Computed values

In2PAs [Pmn21] / LDA / atomic volume: 26.1 Å^3/atom